- Nb4Ta4Ag7NaO24 [I4mm, tetragonal], (114) surface plane: r2SCAN meta-GGA (remark: may be polar) surface energy 1.92 J/m²
- WZr2O6 [C2/m, monoclinic], (13-2) surface plane: r2SCAN+U+rVV10 surface energy 1.23 J/m²
- Zn3Ni4Mn [R-3m, rhombohedral], (11-20) surface plane: r2SCAN meta-GGA surface energy 1.80 J/m²
- AlBi7Ag8K8Cl40 [P-1, triclinic], (112) surface plane: r2SCAN meta-GGA surface energy 0.13 J/m²
- InAgGeSe4 [I-4, tetragonal], (114) surface plane: r2SCAN+rVV10 surface energy 0.62 J/m²
- Pd4Ca3As4 [Immm, orthorhombic], (001) surface plane: r2SCAN meta-GGA surface energy 0.83 J/m²
- Mo2Er2C3 [C2/m, monoclinic], (20-1) surface plane: r2SCAN meta-GGA surface energy 2.21 J/m²
- Mg2Ni3Si [R-3m], (01-12) surface, no spin: r2SCAN meta-GGA surface energy 1.86 J/m²
- Mg7Tl5 [Cmmm], (112) surface: r2SCAN meta-GGA surface energy 0.50 J/m²
- Ca7GeTa12O38 [R3, rhombohedral], (12-32) surface plane: r2SCAN meta-GGA surface energy 0.85 J/m²
- CaMg7Ga16Si8As32 [I-42m], (103) surface: r2SCAN meta-GGA surface energy 0.76 J/m²
- Sn4La3 [Cmcm, orthorhombic], (114) surface plane: DFT (PBEsol) surface energy 0.85 J/m²